DFT results

Formula & Case & Functional & Remark & Number of free electrons donated by each dopant atom \\
\hline
F-43m phase of GaAs with Se-for-As substitution at 6.25% of the As positions (doping level 1.4×10²¹ cm⁻³) & periodic neutral impurities, r2SCAN lattice of the undoped host, spin-orbit coupling neglected & TASK on r²SCAN geometries & not checked against measurements & 1 \\
heavily Ge-doped GaN (P6₃mc) at a doping level of 6.1×10²⁰ cm⁻³ (1.39% of Ga replaced) & periodic neutral impurities, r2SCAN lattice of the undoped host, spin-orbit coupling neglected & LAK on r²SCAN geometries & not checked against measurements & 1 \\